Calculated properties

| Compound | System | Theory | Remark | Relative enthalpy at 298 K (vs. separated reactants) [kJ/mol] |
|---|---|---|---|---|
| reactant complex of the gas-phase protolysis Al(CH3CH(CH3)O)(CH3)2 + HCOOH → Al(CH3CH(CH3)O)(HCOO)(CH3) + CH4 | multiplicity = 1 | PBE0-D3(BJ)//ωB97X-D3(BJ) | not checked against measurements | -74.5 |